First-principles data

At the HSE06 at r2SCAN's lattice level, a nitrogen dopant on a tellurium site (N_Te) in cubic ZnTe (-1 charge state, Td symmetry) shows an average N–Zn bond length (4 bonds of the defect N, 64-site supercell, single k-point) of 1.992 angstrom.